Cs2TeBr6 (cesium hexabromotellurate(IV)) (space group Fm-3m), on the lattice of Cs2TeI6 | HSE06 | ⟨dNN⟩ 3.055 Å | avg. 1NN shell distance (Br site) 2.715 Å
FeMnS3 (space group P2_1/m) | r2SCAN | D(E) averaged from about 0.2 eV below to about 0.2 eV above EF 0.510 states/eV per atom | spin polarization near EF -40.00 % | max. atomic spin moment ms 2.849 Bohr magnetons
Hf4Ir3Au (space group Pm) | HISS | D(E) averaged from about 0.2 eV below to about 0.2 eV above EF 0.434 states/eV per atom
GaB3N2P2, atomically thin sheet, -2% uniaxial strain in its plane, at right angles to a shortest lattice vector | GW (G₀W₀@r2SCAN) (remark: doubtful: the cell may not be fully relaxed) | calculated band gap Eg 3.3 eV
Bi3NbO7 (space group C2221), +2.4% biaxial strain in the (010) plane, other dimensions held | DD-RSH-CAM | calculated minimum direct energy gap 3.584 eV
HfZrNi2Au (space group Cmmm), +1% biaxial strain in the (001) plane | PET-OMat-S (machine-learned potential) | volume per atom 16 Å^3/atom
Cu2InGaSe4 (space group I-4) | SOGGA | volume per atom 24 Å^3/atom
Ta2Ru4CuNi (space group P4/mmm) | r2SCAN | formation enthalpy -0.2 eV per atom
Y2Pt3PdZn2 (space group P3m1) | r2SCAN+SOC | volume per atom 18 Å^3/atom
Ag2InF5 (space group Cmcm), +1% biaxial strain in the (010) plane | r2SCAN+D4 | calculated band gap Eg 1.5 eV
KHfCl3 (space group P6_3/mmc) | PBEsol | formation enthalpy -1.6 eV per atom
Ti4AuAsO2 (space group P-6m2) | PBEsol | formation enthalpy -1.6 eV per atom